Crystal	Symmetry	Method	Remark	Result
Mn7Rh3	Amm2	DFT (r2SCAN)	-	volume 14.0 Å³/atom
RaBa2Lu2UO9	P6_3/mmc	DFT (r2SCAN)	-	net magnetic moment 0.00 μB/atom
Ba2LuIrO6	Fm-3m	DFT (r2SCAN)	-	largest atomic moment 0.84 μB; magnetisation 0.16 T; size of the spin polarisation at Fermi level 100 %; lead of parallel spins over the best other order 48 meV per magnetic atom
CuFe2Cr3S8	R3m	DFT (r2SCAN)	-	net magnetic moment 0.00 μB/atom
AgScTh2Se6	P2_1/c	hybrid DFT (HSE06)	-	computed band gap 1.21 eV
GdI2Br	C2/m	r2SCAN+rVV10	-	largest atomic moment 6.98 μB; magnetisation 0.00 T; lead of parallel spins over the best other order -1 meV per magnetic atom
Sr2CrNpO6	I4/m	r2SCAN+U	-	net magnetic moment 0.00 μB/atom
NaAu3HfSe4	P-43m	hybrid DFT (HSE06)	-	computed band gap 0.95 eV
MgMn2Ni3Si3	Pnma	DFT (r2SCAN)	-	volume 12.8 Å³/atom
Li2NiF4	P4122	DFT (r2SCAN)	the magnetic order is undecided	largest atomic moment 1.71 μB; magnetisation 0.00 T; lead of parallel spins over the best other order 0.0 meV per magnetic atom
BaPdPb6	I4/m	a learned potential, which relaxed it where DFT didn't	-	volume, as a learned potential alone relaxes it 30.17 Å³ per atom; formation energy, as a learned potential alone relaxes it -0.249 eV per atom; energy above rivals, as a learned potential alone relaxes it 84 meV per atom
magnesium carbodiimide	I-42d	DFT (PBE)	-	density 3.43 g/cm³; energy above competing phases 537 meV/atom; cohesive energy 5.04 eV/atom
ScNiIr	Imma	DFT (r2SCAN)	-	net magnetic moment 0.00 μB/atom
dicobalt trioxide	C2/m	r2SCAN+U	-	largest atomic moment 2.68 μB; magnetisation 0.00 T; lead of parallel spins over the best other order -82 meV per magnetic atom
SrIn3	P63/mmc	DFT (r2SCAN)	-	net magnetic moment 0.00 μB/atom
thorium oxide sulfide	P4/nmm	DFT (PBE)	-	formation energy -3.03 eV/atom